DFT results

Q: What does DFT-HSE06 give for the (0001) facet of Ir2Rh [P-3m1, trigonal] (13.2 Å film)?
A: The density of electronic states g(E) within roughly 0.2 eV on either side of the Fermi level is 0.859 states/eV per atom.

Task: estimate the DFT-r2SCAN result for the (001) facet of AlCoTi [Cmcm, orthorhombic] (10.0 Å film).
Answer: density of electronic states g(E) within roughly 0.2 eV on either side of the Fermi level 0.791 states/eV per atom

Task: estimate the r2SCAN+SOC result for the (10-11) facet of GaSb [R-3m, rhombohedral] (11.1 Å film).
Answer: density of electronic states g(E) within roughly 0.2 eV on either side of the Fermi level 0.399 states/eV per atom

Task: estimate the r2SCAN+SOC result for Ir4Zn5 [I4/mmm].
Answer: density of electronic states g(E) within roughly 0.2 eV on either side of the Fermi level 0.544 states/eV per atom

Task: estimate the DFT-PBEsol result for the (001) facet of Cr2S4Zr [C2/m, monoclinic] (16.2 Å film).
Answer: density of electronic states g(E) within roughly 0.2 eV on either side of the Fermi level 0.516 states/eV per atom, spin polarization near E_F 32.71 % and highest spin magnetic moment among all atomic sites 2.683 μ_B

Task: estimate the DFT-HSE06 result for CaAl4 [I4/mmm].
Answer: density of electronic states g(E) within roughly 0.2 eV on either side of the Fermi level 0.245 states/eV per atom

Task: estimate the DFT-HSE06 result for the (100) facet of PdZn3 [I4/mmm, tetragonal] (5.5 Å film).
Answer: density of electronic states g(E) within roughly 0.2 eV on either side of the Fermi level 0.282 states/eV per atom

Task: estimate the DFT-PBEsol result for the (11-20) surface of Rh3Co4 [R-3m] (5.2 Å film).
Answer: density of electronic states g(E) within roughly 0.2 eV on either side of the Fermi level 1.360 states/eV per atom, spin polarization near E_F -28.38 % and highest spin magnetic moment among all atomic sites 2.038 μ_B

Task: estimate the PBEsol+SOC result for the (100) facet of Al2FeMn [I-4m2, tetragonal] (3.6 Å film).
Answer: density of electronic states g(E) within roughly 0.2 eV on either side of the Fermi level 0.528 states/eV per atom, highest spin magnetic moment among all atomic sites 2.568 μ_B and maximum absolute local orbital moment 0.018 μ_B

Task: estimate the DFT-PBEsol result for the (110) facet of Mo6Ta2W [C2/m, monoclinic] (8.4 Å film).
Answer: density of electronic states g(E) within roughly 0.2 eV on either side of the Fermi level 0.856 states/eV per atom

Task: estimate the TM result for the (110) surface of Mg2AuAg [Fm-3m] (11.5 Å film).
Answer: density of electronic states g(E) within roughly 0.2 eV on either side of the Fermi level 0.372 states/eV per atom

Task: estimate the DFT-r2SCAN result for the (0001) facet of Ca2Pd6Si [R-3m, rhombohedral] (5.0 Å film).
Answer: density of electronic states g(E) within roughly 0.2 eV on either side of the Fermi level 0.236 states/eV per atom

Task: estimate the MVS result for the (11-20) facet of Al2C [P-3m1, trigonal] (7.7 Å film).
Answer: density of electronic states g(E) within roughly 0.2 eV on either side of the Fermi level 0.174 states/eV per atom

Q: What does DFT-r2SCAN give for a (110) film of PdAl (about 10 Å thick, with Zn for the outermost Al)?
A: The density of electronic states g(E) within roughly 0.2 eV on either side of the Fermi level is 0.311 states/eV per atom.

Q: What does DFT-HSE06 give for the (11-20) surface of HfTiN2 [P63/mmc] (4.6 Å film)?
A: The density of electronic states g(E) within roughly 0.2 eV on either side of the Fermi level is 0.389 states/eV per atom.

Q: What does DFT-HSE06 give for the (101) facet of GeHf2 [I4/mcm, tetragonal] (6.1 Å film)?
A: The density of electronic states g(E) within roughly 0.2 eV on either side of the Fermi level is 0.525 states/eV per atom.